LAK ΔSCF on r²SCAN geometries run on amorphous indium-gallium oxide (1:1 In:Ga), In atom (with a share of the trapped electrons; neighbours O at 2.06, 2.11 and 2.17 Å; nearest metal In at 2.70 Å; 5.11 Å from the defect) at interstitial H (charge -1; as a hydroxyl; nearest metals In at 2.6 Å, In at 2.7 Å, Ga at 2.8 Å, In at 2.8 Å and In at 3.0 Å) (remark: not checked against measurements; a learned potential made the glass; the structure isn't a minimum in HSE06; metals trap two of the electrons, and in HSE06 such forms are almost never as stable as charge +1; includes a lasting rearrangement of the glass; without the cell's charged background, about 0.2 eV higher per unit of positive charge) finished: ΔBE(In 3d) relative to the In mean in the defect-free film = -1.04 eV
r²SCAN ΔSCF run on am-In₂O₃, In atom (neighbours O at 2.02, 2.11, 2.16, 2.20 and 2.47 Å; nearest metal In at 3.12 Å; 2.2 Å from the defect) at an O vacancy (charge +2; the missing O was bonded to 4 In; nearest metals In at 2.2 Å, In at 2.5 Å, In at 2.9 Å, In at 3.0 Å and In at 3.6 Å) (remark: not checked against measurements; a learned potential made the glass; without the cell's charged background, about 0.2 eV higher per unit of positive charge) finished: ΔBE(In 3d) relative to the In mean in the defect-free film = 0.81 eV